Compound  Space group  Case  Method  Remark  Result
porous low-k organosilicate glass (SiCOH) with two methyl groups per three Si atoms (simulated as Si$_{27}$C$_{18}$O$_{45}$H$_{54}$)  -  reaction Si-CH3 + HF → Si-F + CH4 of one molecule with one Si-CH3 bond, pre-reactive complex, one typical scissile bond (1.84 Å), attack at Si bearing 3 O and 1 C, leaving-group C attached to 3 H and 1 Si at 110°, 111° and 112° to the scissile bond  r2SCAN+rVV10  the glass is a bond-switching model  Bader charge of the attacked Si 3.16 e; Bader charge of the leaving C -0.71 e; Bader charge of the molecule's F -0.81 e; Bader charge of the transferred H 0.77 e
reaction RhO(OH)$_2$(g) + e⁻ → Rh(OH)$_2$⁺(g) + O⁻(g) + e⁻  -  -  B2GP-PLYP-D3(BJ)//ωB97X-D3(BJ)  not checked against measurements; a ground state's spin is unsure  thermochemical threshold energy at 0 K 11.82 eV
NiSi (nickel monosilicide)  Pnma, #62  Pt$_\text{Ni}$ center, MnP-type, supercell with 96 lattice sites  r2SCAN meta-GGA  so small an offset may be numerical  displacement of Pt off the lattice site 0.03 Å
beta-trisilicon tetranitride  P6$_3$/m, #176  P$_\text{Si}$ center, most stable geometry for each charge state  HSE06 hybrid DFT  not checked against measurements  change in formation energy at a hydrostatic volume change of -1.5% (charge -1, Fermi level at the valence band top) 42 meV; change in formation energy at a hydrostatic volume change of +1.5% (charge -1, Fermi level at the valence band top) -54 meV; change in formation energy at -2% biaxial strain in the (001) plane (charge -1, Fermi level at the valence band top) 266 meV; change in formation energy at +2% biaxial strain in the (001) plane (charge -1, Fermi level at the valence band top) -376 meV; change in formation energy at -1% strain under uniaxial stress along [100] in the most favourable orientation (charge -1, Fermi level at the valence band top) -6 meV; change in formation energy at +1% strain under uniaxial stress along [100] in the most favourable orientation (charge -1, Fermi level at the valence band top) -69 meV
ZrPd  Cmcm  r2SCAN structure, axes a < c < b  HSE06 + Boltzmann transport with a constant mean free path  the same calculation in r2SCAN missed its lab check; the lattice has imaginary phonons at 295 K in one or more functionals  apparent carrier density from the size of the mean Hall coefficient at 295 K 2.52 ×10²² cm⁻³; Hall mobility at 295 K per nm of mean free path 1.34 cm²/(V s)
H-covered Si(110)  -  reaction SiCl4(g) + H* → SiCl3* + HCl(g) (exchange with a surface group; the two bonds swap partners) at a surface Si atom, 1.25 nm² cell  r2SCAN+rVV10  not checked against measurements  adsorption energy before reaction (negative if bound) -0.29 eV; reaction energy (from the separated reactants to the separated products) 0.77 eV; reaction energy (from the separated reactants to the adsorbed products, before desorption) 0.56 eV; desorption energy of the gaseous product 0.21 eV
gas-phase reaction Cu(acac)(NCMe) → Cu(acac) + MeCN  -  NCMe: acetonitrile, acac: acetylacetonato  a collision-limit estimate on CCSD(T)//PBE0-D3(BJ)  not checked against measurements  log10 of an upper bound on the high-pressure rate constant in s⁻¹ (200 °C) 3.6; log10 of an upper bound on the high-pressure rate constant in s⁻¹ (300 °C) 5.8; log10 of an upper bound on the high-pressure rate constant in s⁻¹ (400 °C) 7.4
CH$_2$OH(a) → CHOH(a) + H(a) on the Al-terminated (100) face of RuAl  -  -  rev-vdW-DF2  this method missed its lab check  activation barrier from the adsorbed reactant 1.95 eV